Calculated properties

W(100) without adsorbates, one impact of a neutral 25 eV He atom, normal impact, aim point at in-plane distances of 1.65 and 1.80 Å from two outermost-layer W atoms, sample at 0 K, depths referenced to the topmost host atom, negative outward by r2SCAN molecular dynamics (remark: one trajectory, not a mean) -> distance from the projectile to the nearest atom at 12.5 fs 1.05 Å, distance from the projectile to the nearest atom at 13.8 fs 1.23 Å, distance from the projectile to the nearest atom at 21.7 fs 1.41 Å, distance from the projectile to the nearest atom at 28.2 fs 1.47 Å, distance from the projectile to the nearest atom at 32.4 fs 1.84 Å, distance from the projectile to the nearest atom at 38.4 fs 3.50 Å
clean monoclinic HfO2(-111) surface, one impact of a neutral 25 eV Ar atom, incidence: normal, impact parameters: 0.80 Å (O, 1.2 Å deep) and 1.59 Å (Hf, 1.2 Å deep), slab temperature: 0 K, depth origin: topmost host atom, positive downward by r2SCAN molecular dynamics (remark: one trajectory, not a mean) -> distance from the projectile to the nearest atom at 36.4 fs 1.84 Å, distance from the projectile to the nearest atom at 52.4 fs 2.07 Å, distance from the projectile to the nearest atom at 101 fs 2.64 Å, distance from the projectile to the nearest atom at 131 fs 3.51 Å, distance from the projectile to the nearest atom at 146 fs 3.97 Å, distance from the projectile to the nearest atom at 176 fs 4.17 Å
Pt(111) without adsorbates, one impact of a neutral 6.8 eV Xe atom, angle to normal: 30°, impact parameters: 1.53 Å and 1.72 Å (two top-layer Pt atoms), slab temperature: 0 K, depth origin: topmost host atom, positive downward by r2SCAN molecular dynamics (remark: one trajectory, not a mean) -> distance from the projectile to the nearest atom at 1.3 fs 4.45 Å, distance from the projectile to the nearest atom at 24 fs 3.80 Å, distance from the projectile to the nearest atom at 44.4 fs 3.21 Å, distance from the projectile to the nearest atom at 65.1 fs 2.66 Å, distance from the projectile to the nearest atom at 87.5 fs 2.23 Å, distance from the projectile to the nearest atom at 92.8 fs 2.20 Å
Si(100)-2×1 fully covered by Br-Si-Si-Br dimers, one impact of a neutral 25 eV Ar atom, incident along the normal, on a line that passes 0.53 Å from Si 2.5 Å below the top and 1.39 Å from Si 3.8 Å below the top, slab at 0 K, depths below the host's highest atom, negative above it by r2SCAN molecular dynamics (remark: one trajectory, not a mean) -> distance from the projectile to the nearest atom at 1.2 fs 3.88 Å, distance from the projectile to the nearest atom at 7.1 fs 3.39 Å, distance from the projectile to the nearest atom at 13 fs 2.96 Å, distance from the projectile to the nearest atom at 19 fs 2.63 Å, distance from the projectile to the nearest atom at 25.2 fs 2.45 Å, distance from the projectile to the nearest atom at 31.6 fs 2.48 Å
monolayer of MoS2, one impact of a neutral 25 eV H atom, incident along the normal, aimed at a point 0.1 Å from the highest Mo atom, on a line that passes 1.77 Å from S at the top and 1.80 Å from S at the top, slab at 0 K, depths below the host's highest atom, negative above it by r2SCAN molecular dynamics (remark: one trajectory, not a mean) -> distance from the projectile to the nearest atom at 5.2 fs 0.80 Å, distance from the projectile to the nearest atom at 6.3 fs 1.35 Å, distance from the projectile to the nearest atom at 7.3 fs 1.60 Å, distance from the projectile to the nearest atom at 8.2 fs 1.76 Å, distance from the projectile to the nearest atom at 10 fs 2.56 Å, distance from the projectile to the nearest atom at 11 fs 3.08 Å
graphite cut parallel to the (0001) plane, one impact of a neutral 30 eV Ar atom, normal impact, aim point at in-plane distances of 0.08 and 1.36 Å from two outermost-layer C atoms, sample at 0 K, depths referenced to the topmost host atom, negative outward by r2SCAN molecular dynamics (remark: one trajectory, not a mean) -> distance from the projectile to the nearest atom at 1.1 fs 3.42 Å, distance from the projectile to the nearest atom at 6.5 fs 2.77 Å, distance from the projectile to the nearest atom at 12 fs 2.14 Å, distance from the projectile to the nearest atom at 17.9 fs 1.62 Å, distance from the projectile to the nearest atom at 22.5 fs 1.45 Å, distance from the projectile to the nearest atom at 29.4 fs 1.65 Å
rearranged form of amorphous Si3N4 with NH2 and NH, one impact of a neutral 50 eV Ar atom, incident along the normal, on a line that passes 1.12 Å from N 4.2 Å below the top and 0.41 Å from Si 5.2 Å below the top, slab at 0 K, depths below the host's highest atom, negative above it by r2SCAN molecular dynamics (remark: one trajectory, not a mean; a learned potential made the glass) -> distance from the projectile to the nearest atom at 380.1 fs 3.10 Å
Cu(111) without adsorbates, one impact of a neutral 25 eV H atom, 0° off normal, aimed 0.1 Å from the uppermost Cu, initial line of flight 0.10 Å from top Cu and 1.36 Å from Cu at depth 2.1 Å, T_sub = 0 K, depth w.r.t. the uppermost host atom (+ below, − above) by r2SCAN molecular dynamics (remark: the pseudopotentials make the closest collision's repulsion too high; one trajectory, not a mean; leaves out the loss to the electrons, which may be larger) -> distance from the projectile to the nearest atom at 0.1 fs 2.81 Å, distance from the projectile to the nearest atom at 1 fs 2.18 Å, distance from the projectile to the nearest atom at 1.9 fs 1.55 Å, distance from the projectile to the nearest atom at 2.8 fs 0.93 Å, distance from the projectile to the nearest atom at 3.4 fs 0.68 Å, distance from the projectile to the nearest atom at 4.4 fs 1.10 Å
rearranged form of amorphous SiO2 with F, one impact of a neutral 15 eV Ar atom, incident along the normal, aimed at a point 0.1 Å from the middle of the widest gap between the top atoms, on a line that passes 1.84 Å from F 0.5 Å below the top and 1.56 Å from O 1.2 Å below the top, slab at 0 K, depths below the host's highest atom, negative above it by r2SCAN molecular dynamics (remark: one trajectory, not a mean; a learned potential made the glass) -> distance from the projectile to the nearest atom at 53 fs 2.56 Å, distance from the projectile to the nearest atom at 63 fs 2.14 Å, distance from the projectile to the nearest atom at 72.7 fs 1.92 Å, distance from the projectile to the nearest atom at 133.5 fs 2.63 Å, distance from the projectile to the nearest atom at 234.5 fs 2.85 Å, distance from the projectile to the nearest atom at 354.5 fs 2.94 Å
pristine (100)-oriented Si0.5Ge0.5 surface with p(2×2)-ordered asymmetric dimers, one impact of a neutral 50 eV Ar atom, incident at 75° from the normal, on a line that passes 1.98 Å from Ge at the top and 1.95 Å from Si 0.9 Å below the top, slab at 0 K, depths below the host's highest atom, negative above it by r2SCAN molecular dynamics (remark: one trajectory, not a mean) -> distance from the projectile to the nearest atom at 26.3 fs 2.27 Å, distance from the projectile to the nearest atom at 30.6 fs 2.63 Å, distance from the projectile to the nearest atom at 50.2 fs 2.06 Å, distance from the projectile to the nearest atom at 69.2 fs 2.71 Å, distance from the projectile to the nearest atom at 94.7 fs 2.53 Å, distance from the projectile to the nearest atom at 116 fs 3.89 Å
Ru(0001) without adsorbates, one impact of a neutral 15 eV Ar atom, 0° off normal, aimed 0.1 Å from the uppermost Ru, initial line of flight 0.10 Å from top Ru and 1.48 Å from Ru at depth 2.0 Å, T_sub = 0 K, depth w.r.t. the uppermost host atom (+ below, − above) by r2SCAN molecular dynamics (remark: one trajectory, not a mean) -> distance from the projectile to the nearest atom at 68.9 fs 3.71 Å, distance from the projectile to the nearest atom at 82.5 fs 4.19 Å